DFT results

| crystal | space group | system | method | min. optical phonon freq. at Γ (imag. as negative) [cm⁻¹] | one-third of the trace of the high-frequency dielectric tensor | orientationally averaged refractive index in the long-wavelength limit | birefringence Δn (ne − no) |
|---|---|---|---|---|---|---|---|
| MgCaO2 | R-3m | -2.4% biaxial strain in the (0001) plane, other dimensions held | GGA-PBEsol | 227.3 | 3.677 | 1.918 | 0.007 |